Simulation summary

M-type LuTaO₄, Pt dopant on a Ta site (Pt_Ta), substituted fraction x = 1/4 | AM05 | net magnetic moment of the simulation cell (spin only) 1 μ_B | maximum local spin moment 0.358 μ_B
Ca₂LaFeO₆ [R3̄], neutral Ca vacancy (V_Ca), supercell of 40 atoms | r2SCAN meta-GGA (remark: not the ground state) | net magnetic moment of the simulation cell (spin only) 14 μ_B | maximum local spin moment 2.514 μ_B
Sr₂FeAlO₆ [P4/mmm], neutral O vacancy (V_O) (next to 1 Al and 1 Fe), supercell of 40 atoms | r2SCAN meta-GGA (remark: doubtful) | net magnetic moment of the simulation cell (spin only) 14.26 μ_B
ordered Ga₀.₅Al₀.₅Te [P6̄m2], Zn dopant on a Ga site (Zn_Ga), substituted fraction x = 1/8 | r2SCAN meta-GGA (remark: doubtful: the moment doesn't fit the electron count, so bands are partly filled on this k-mesh) | net magnetic moment of the simulation cell (spin only) 0.556 μ_B | maximum local spin moment 0.028 μ_B
SrBPO₅ [P3₁], Si dopant on a P site (Si_P), substituted fraction x = 1/9 | r2SCAN+D3(BJ)-ATM (remark: doubtful: the cell isn't fully relaxed) | net magnetic moment of the simulation cell (spin only) 1 μ_B | maximum local spin moment 0.164 μ_B
In₅GaSe₃S₃ [P3m1], Si dopant on a Ga site (Si_Ga), substituted fraction x = 1/4 | DFT-LDA (remark: doubtful) | net magnetic moment of the simulation cell (spin only) 0.237 μ_B | maximum local spin moment 0.062 μ_B
AgAlTe₂ [I4̄2d], Ta dopant on an Al site (Ta_Al), substituted fraction x = 1/8 | N12 | net magnetic moment of the simulation cell (spin only) 1.949 μ_B | maximum local spin moment 1.073 μ_B
RbCrSe₂ [P3̄m1], Cl dopant on a Se site (Cl_Se), substituted fraction x = 1/18 | r2SCAN meta-GGA | net magnetic moment of the simulation cell (spin only) 28 μ_B | maximum local spin moment 3.459 μ_B
ordered InP₀.₅As₀.₅ [Pmm2], neutral P vacancy (V_P) (site 2 of 3), supercell of 32 atoms | HSE06 hybrid DFT (remark: doubtful) | net magnetic moment of the simulation cell (spin only) 0.500 μ_B | maximum local spin moment 0.082 μ_B
CaFe₂BiO₆ [R3], Mn dopant on a Fe site (Mn_Fe) (site 2 of 2), substituted fraction x = 1/8 | HSE06 hybrid DFT | net magnetic moment of the simulation cell (spin only) 35 μ_B | maximum local spin moment 3.954 μ_B
alpha-Zn₃V₂O₈, As dopant on an O site (As_O) (4-fold site), substituted fraction x = 1/16 | r2SCAN meta-GGA | net magnetic moment of the simulation cell (spin only) 1 μ_B | maximum local spin moment 0.353 μ_B
Na₂PtTe₂ [Cmc2₁], As dopant on a Te site (As_Te) (5-fold site), substituted fraction x = 1/12 | r2SCAN meta-GGA | net magnetic moment of the simulation cell (spin only) 1 μ_B | maximum local spin moment 0.278 μ_B
Ti2Sn3S6Se4 [P3m1], neutral S vacancy (site 2 of 6), 45-atom cell | rVV10 (remark: doubtful: the moment doesn't fit the electron count, so bands are partly filled on this k-mesh) | net magnetic moment of the simulation cell (spin only) 1.642 μ_B | maximum local spin moment 0.492 μ_B
Cu3Au-type MnPt₃, Zn dopant on a Pt site (Zn_Pt), substituted fraction x = 1/24 | r2SCAN meta-GGA (remark: doubtful) | net magnetic moment of the simulation cell (spin only) 35.34 μ_B
Cu₂ZnGeTe₄ [I4̄], Nb dopant on a Ge site (Nb_Ge), substituted fraction x = 1/4 | rMS-RPBEl | net magnetic moment of the simulation cell (spin only) 0.991 μ_B | maximum local spin moment 0.891 μ_B
MgCd3Zn2O6 [R3], neutral Cd vacancy, 24-atom cell | DFT-LDA | net magnetic moment of the simulation cell (spin only) 1.977 μ_B | maximum local spin moment 0.358 μ_B
K₃AuSe₂ [R3̄c], neutral K vacancy (V_K), supercell of 24 atoms | DFT (PBEsol) | net magnetic moment of the simulation cell (spin only) 0.999 μ_B | maximum local spin moment 0.077 μ_B
wurtz-stannite Cu₂HgSiS₄, Ru dopant on a Cu site (Ru_Cu), substituted fraction x = 1/8 | DFT (PBEsol) | net magnetic moment of the simulation cell (spin only) 2.995 μ_B | maximum local spin moment 1.515 μ_B
Ba2UZnO6 [Fm-3m], Os substituting for U, 1 in 4 | DFT (PBEsol) | net magnetic moment of the simulation cell (spin only) 2 μ_B
CsCdCl₂Br [P4/mmm], S dopant on a Cl site (S_Cl), substituted fraction x = 1/12 | DFT (PBEsol) | net magnetic moment of the simulation cell (spin only) 1 μ_B | maximum local spin moment 0.613 μ_B
CaO, Sc dopant on a Ca site (Sc_Ca), 6.25% Sc doping | DFT-LDA (remark: doubtful: the moment doesn't fit the electron count, so bands are partly filled on this k-mesh) | net magnetic moment of the simulation cell (spin only) 0.748 μ_B | maximum local spin moment 0.194 μ_B
RbIO₃ [Pmn2₁], P dopant on an O site (P_O) (2-fold site), substituted fraction x = 1/24 | r2SCAN+D3(BJ)-ATM | net magnetic moment of the simulation cell (spin only) 1 μ_B | maximum local spin moment 0.496 μ_B
FrMnF₃ [Pm3̄m], neutral Mn vacancy (V_Mn), supercell of 30 atoms | r2SCAN meta-GGA | net magnetic moment of the simulation cell (spin only) 3 μ_B | maximum local spin moment 4.357 μ_B
CuMoO₄-III, Al dopant on a Cu site (Al_Cu), substituted fraction x = 1/4 | BEEF-vdW (remark: not the ground state) | net magnetic moment of the simulation cell (spin only) 1.998 μ_B | maximum local spin moment 0.476 μ_B